DFT results

Within GGA-PBEsol, Bi2K3 (C2/c, No. 15) (remark: doubtful) is found to have a density of states within about 0.2 eV of the Fermi energy of 0.731 states/eV per atom.

HfZn3 (P63/mmc) was studied in GGA-PBE, where its density of states within about 0.2 eV of the Fermi energy equals 0.410 states/eV per atom.

Within GGA-PBEsol, Sn4NbSc (I422, No. 97) is found to have a density of states within about 0.2 eV of the Fermi energy of 0.726 states/eV per atom.

VWO4 (I-4m2, No. 119) (at 5 gigapascals) was studied in rSCAN, where its density of states within about 0.2 eV of the Fermi energy equals 0.315 states/eV per atom.

Within WC, Ni2PdPt (R3m, No. 160) is found to have a density of states within about 0.2 eV of the Fermi energy of 1.508 states/eV per atom, a mean Fermi velocity ⟨vF⟩ of 2.791 10⁵ m/s, a spin polarization near EF of -62.20 % and a largest atomic spin magnetic moment of 0.800 Bohr magnetons.

Within optB88-vdW, AlSnLuC2 (P-4m2, No. 115) is found to have a density of states within about 0.2 eV of the Fermi energy of 0.458 states/eV per atom.

Within WC, ordered Hf0.5Ti0.5Si (Pmc21, No. 26) (uniaxial ε_[010] = -3%, ε⊥ = 0) is found to have a density of states within about 0.2 eV of the Fermi energy of 0.250 states/eV per atom.

Within GGA-PBE, AgMo (P4/nmm, No. 129) is found to have a density of states within about 0.2 eV of the Fermi energy of 0.860 states/eV per atom, a mean Fermi velocity ⟨vF⟩ of 3.886 10⁵ m/s, a Drude ħω_p (rms average over x, y and z) of 5.271 eV, a bare in-plane plasma frequency ωp,ab of 5.272 eV, a Drude plasma energy ħω_p along the c axis of 5.269 eV and a ⟨ρλ⟩ (orientational average) of 9.403 10⁻¹⁶ Ω m².

WZrN (P4/nmm, No. 129) was studied in WC+SOC, where its density of states within about 0.2 eV of the Fermi energy equals 0.910 states/eV per atom.

HfSnSe4 (Cmmm) was studied in rSCAN, where its density of states within about 0.2 eV of the Fermi energy equals 0.130 states/eV per atom.

Within LDA, TaSi2C3 (Imm2, No. 44) is found to have a density of states within about 0.2 eV of the Fermi energy of 0.372 states/eV per atom.

TaNb2VC4 (R3m, No. 160) (uniaxially strained by +1.5% along [0001]) was studied in LDA, where its density of states within about 0.2 eV of the Fermi energy equals 0.411 states/eV per atom.

ordered Hf1.5Zr0.5N (Amm2, No. 38) was studied in LDA, where its density of states within about 0.2 eV of the Fermi energy equals 0.446 states/eV per atom.

Within r²SCAN, TiTa2HfSi4 (R3m, No. 160) is found to have a density of states within about 0.2 eV of the Fermi energy of 0.518 states/eV per atom.

KNi2Se2 (I4/mmm) was studied in GGA-PBEsol, where its density of states within about 0.2 eV of the Fermi energy equals 1.085 states/eV per atom.

WC-type tantalum carbide was studied in GGA-PBE, where its density of states within about 0.2 eV of the Fermi energy equals 0.839 states/eV per atom, its mean Fermi velocity ⟨vF⟩ equals 3.635 10⁵ m/s and its structural energy difference relative to the P-62m form equals -82.01 meV/atom.

Within MS2, SrBiSi2 (P4/mmm) (at 0.5 GPa) is found to have a density of states within about 0.2 eV of the Fermi energy of 0.608 states/eV per atom.

Ni6BSi2 (P-62m, No. 189) was studied in GGA-PBE, where its density of states within about 0.2 eV of the Fermi energy equals 0.439 states/eV per atom.

WSnSe4 (P3m1) (on the lattice of WSnS4) was studied in rVV10, where its density of states within about 0.2 eV of the Fermi energy equals 0.265 states/eV per atom.

Within GGA-PBE, FeOsLi2N6 (R-3, No. 148) (at 8 gigapascals) is found to have a density of states within about 0.2 eV of the Fermi energy of 0.569 states/eV per atom, a spin polarization near EF of 26.66 % and a largest atomic spin magnetic moment of 0.792 Bohr magnetons.

InGaSe3 (R32) was studied in GGA-PBE (remark: doubtful), where its density of states within about 0.2 eV of the Fermi energy equals 0.025 states/eV per atom.

WNb3C2 (Cm, No. 8) (uniaxial ε_[001] = +1%, ε⊥ = 0) was studied in SCAN, where its density of states within about 0.2 eV of the Fermi energy equals 0.394 states/eV per atom.

B2 GaCo was studied in LDA, where its density of states within about 0.2 eV of the Fermi energy equals 0.664 states/eV per atom and its mean Fermi velocity ⟨vF⟩ equals 2.505 10⁵ m/s.

ReSnS2Se2 (P3m1, No. 156) (biaxial ε∥ = +1%, (0001) plane) was studied in rev-vdW-DF2, where its density of states within about 0.2 eV of the Fermi energy equals 0.483 states/eV per atom, its strain energy per atom equals 2.103 meV/atom and its average of the two in-plane principal stresses (tension taken as positive) equals 1.680 GPa.

NiCo2Ge6 (P-3m1, No. 164) (with the lattice vectors of Co2NiSi6) was studied in MS2, where its density of states within about 0.2 eV of the Fermi energy equals 0.234 states/eV per atom.

VTa2C3 (Immm, No. 71) (biaxial ε∥ = +2.4%, (001) plane) was studied in GGA-PBE, where its density of states within about 0.2 eV of the Fermi energy equals 0.486 states/eV per atom, its strain energy per atom equals 22.75 meV/atom and its average of the two in-plane principal stresses (tension taken as positive) equals 14.29 GPa.

Within GGA-PBE, SnNiCu2 (F-43m, No. 216) is found to have a density of states within about 0.2 eV of the Fermi energy of 0.392 states/eV per atom and a mean Fermi velocity ⟨vF⟩ of 8.330 10⁵ m/s.

Ni2ZrHfSi4 (Pm, No. 6) was studied in r²SCAN, where its density of states within about 0.2 eV of the Fermi energy equals 0.236 states/eV per atom.

Cu3Mg3As4 (P-43m, No. 215) (biaxial ε∥ = +2%, (001) plane) was studied in revPBE+D3(BJ), where its density of states within about 0.2 eV of the Fermi energy equals 0.513 states/eV per atom.

Cu3Ni4Co3 (P3m1, No. 156) (biaxial ε∥ = -2%, (0001) plane) was studied in vdW-DF, where its density of states within about 0.2 eV of the Fermi energy equals 0.896 states/eV per atom, its spin polarization near EF equals -57.63 % and its largest atomic spin magnetic moment equals 1.598 Bohr magnetons.

Within r²SCAN, PdBi (Pm-3m, No. 221) is found to have a density of states within about 0.2 eV of the Fermi energy of 0.380 states/eV per atom, a mean Fermi velocity ⟨vF⟩ of 10.70 10⁵ m/s and a structural energy difference relative to the Cmc21 form of 85.15 meV/atom.

Bi2In2YK (Pmm2, No. 25) (at 3 gigapascals) was studied in GGA-PBE, where its density of states within about 0.2 eV of the Fermi energy equals 0.393 states/eV per atom.